DFT results

orthorhombic HfGeSi₂O₈ (No. 71) by WC -> reciprocal of the direction-averaged inverse hole effective mass 1.494 m_e
Rb2SCl4I2 (I4/mmm) by WC -> reciprocal of the direction-averaged inverse hole effective mass 0.240 m_e
tetragonal ScTaO₄ (No. 88) by r2SCAN+D3(BJ)-ATM -> reciprocal of the direction-averaged inverse hole effective mass 1.742 m_e
trigonal MgZn₅Te₆ (No. 156) by N12 -> reciprocal of the direction-averaged inverse hole effective mass 0.256 m_e